1. B2 VRu (Pm-3m), Ge substituting for V, 6.25% Ge: DFT (PBEsol) electronic DOS in a window of about ±0.4 eV centered on the Fermi energy 1.427 states/eV per atom, spin polarisation of the electronic states near the Fermi level 4.66 %, total spin moment m$_s$ of the cell 1.61 μ_B, largest on-site spin moment 0.397 μ_B
2. Hf5NbN6 (P-6m2): HSEsol electronic DOS in a window of about ±0.4 eV centered on the Fermi energy 0.210 states/eV per atom
3. BaCaAu10 (Pmmm), neutral Ca-on-Au antisite (site 4 of 5), 24-atom cell: r2SCAN meta-GGA electronic DOS in a window of about ±0.4 eV centered on the Fermi energy 0.389 states/eV per atom
4. WPt (Amm2): HSE06 hybrid DFT electronic DOS in a window of about ±0.4 eV centered on the Fermi energy 0.413 states/eV per atom